Computed values

PBE+U gives SrV3O6 (R3m) a volume of 11.1 Å³ per atom.
DFT (LDA) predicts that Al2SeS (P-6m2) has a volume of 22.3 Å³ per atom.